Calculated properties

YLuO3 in Cm, Ba substituting for Lu (site 2 of 3), 1 in 6 / r2SCAN+rVV10 (remark: doubtful: it includes the strain energy of another functional's geometry) / ΔE_sub: 5.40 eV
Sb2SeTe2 in P-1, sheet, 1 layer / r2SCAN+D3(BJ) / formation energy from the elements: -0.11 eV per atom
GaZnMgAuCa in C2 / vdW-DF3-opt1 / volume per atom: 20.1 Å3/atom
LaV6Sn6 in P6/mmm, Sb substituting for Sn (site 1 of 3), 1 in 18 / r2SCAN+rVV10+SOC / density of states within about 0.4 eV of the Fermi energy: 0.587 states/eV per atom
(101)-oriented InAu2 surface in I4/mcm, thickness t = 6.8 Å / r²SCAN / electron work function: 4.52 eV
TaHf7 in Im-3m / SevenNet-0 (machine-learned potential) / ω_max(Γ) of the simulation cell: 85.36 cm-1
Al2Se2Te in I4_1md / WC (remark: doubtful) / CBM effective mass: 0.41 m0
(001)-oriented thallium metaphosphate surface in P2_1/c, thickness t = 12.1 Å / SevenNet-0 (machine-learned potential) / surface formation energy: 0.12 J/m2
Co12W2NbTa in Pmm2, neutral W vacancy (V_W) (site 2 of 2), 32-atom supercell, referenced to the pure elements / GGA-PBEsol / defect formation energy: 4.38 eV
CaZn2AlSi in Imm2 / r2SCAN+D3(BJ) / calculated bandgap: 0.00 eV
K2RbSbBr6 in R3, neutral Sb vacancy (V_Sb), 40-atom supercell, referenced to the pure elements / AM05 (remark: doubtful: it includes the strain energy of another functional's geometry) / defect formation energy: 5.23 eV
SnAl2ZnO6 in R3, neutral O vacancy (V_O) (site 1 of 2), 40-atom supercell, referenced to the pure elements / mBEEF (remark: doubtful: it includes the strain energy of another functional's geometry) / defect formation energy: 5.67 eV
V5Se4 in I4/m / r2SCAN+rVV10 / density of states within about 0.4 eV of the Fermi energy: 0.704 states/eV per atom
Au5Ba4Ge3 in Cm, neutral antisite Au on the Ge sublattice (Au_Ge) (next to 2 Au and 1 Ge), periodic cell with 36 atoms / HSE / density of states within about 0.4 eV of the Fermi energy: 0.301 states/eV per atom
InAl2Cu3Ag6 in C2/m / HSE / density of states within about 0.4 eV of the Fermi energy: 0.253 states/eV per atom
(001)-oriented ZrCu2Na2S4 surface in C2/m, thickness t = 13.0 Å / mBEEF (remark: doubtful: it includes the strain energy of another functional's geometry) / surface formation energy: 0.30 J/m2
MoSi2-type AlCr2, Ti atom occupying a Cr lattice site (Ti_Cr), 1 in every 18 substituted / r²SCAN / ΔE_sub: -0.09 eV
BiAs3Se6 in P21/m, Sb substituting for Se (site 2 of 6), 1 in 24 / r²SCAN / cell length a: 11.71 Å / b-axis lattice constant: 3.851 Å / lattice parameter c: 12.66 Å / ⟨d⟩ from the doped site to its 3 NNs: 2.813 Å / lattice volume change on a per-atom basis: 1.261 %
TaHfSe in P4/nmm, W atom occupying a Ta lattice site (W_Ta), 1 in every 8 substituted / MS-B86bl (remark: doubtful: it includes the strain energy of another functional's geometry) / ΔE_sub: 0.13 eV
(11-20)-oriented ordered Cd0.8Zn0.2O surface in R3m, thickness t = 5.2 Å / MACE-MPA-0 (machine-learned potential) / surface formation energy: 0.70 J/m2
AuLaOS in Cmme, neutral antisite La on the Au sublattice (La_Au), periodic cell with 32 atoms / HSE / calculated maximum gap around the Fermi energy: 0.893 eV / calculated electronic gap between occupied and empty levels: 0.893 eV
BiTl2ScS4 in P2/m, Cd atom occupying a Bi lattice site (Cd_Bi), 1 in every 4 substituted / r²SCAN / ΔE_sub: 0.18 eV
TiWO3 in C2/m, (100) surface, 10.4 Å film / SCAN+rVV10 (remark: doubtful: it includes the strain energy of another functional's geometry) / surface formation energy: 1.54 J/m2
Ca4S3 in R-3m, (10-11) surface, 3.4 Å film / N12 / density of states within about 0.2 eV of the Fermi energy: 0.478 states/eV per atom
IrV2Ti in F-43m / r2SCAN+D3(BJ) / density of states within about 0.4 eV of the Fermi energy: 0.798 states/eV per atom
(110)-oriented Pt3Rb2S4 surface in Fmmm, thickness t = 5.5 Å / HSE / calculated lowest direct bandgap: 1.102 eV
(110)-oriented SnCu2Sc2 surface in Cmmm, thickness t = 7.9 Å / HSE / calculated bandgap: 0.00 eV
RbCaBrI2 in P21/m / GAM / hole effective mass (harmonic mean over directions): 1.830 m0
KCu4S3 in P4/mmm, Ba substituting for K, 1 in 4 / r²SCAN / cell length a: 3.856 Å / lattice parameter c: 9.260 Å / ⟨d⟩ from the doped site to its 20 NNs: 3.575 Å / lattice volume change on a per-atom basis: -0.466 %
In2NbTa2S6 in C2, neutral interstitial S (S_i), periodic cell with 33 atoms / LDA / density of states within about 0.4 eV of the Fermi energy: 0.280 states/eV per atom
AlGa3Se3S in P3m1, Te atom occupying a Se lattice site (Te_Se) (site 6 of 6), 1 in every 18 substituted / GW (G0W0 from PBE) / calculated maximum gap around the Fermi energy: 1.865 eV / calculated electronic gap between occupied and empty levels: 1.865 eV
Ga2Mo3TiC2 in P3m1 / GGA-PBEsol / density of states within about 0.2 eV of the Fermi energy: 0.449 states/eV per atom / Hill-averaged shear modulus G_H: 115.6 GPa / polycrystalline Young's modulus (Hill): 289.9 GPa / elastic stiffness constant C11: 329.7 GPa / elastic stiffness constant C12: 96.70 GPa / elastic stiffness constant C13: 151.5 GPa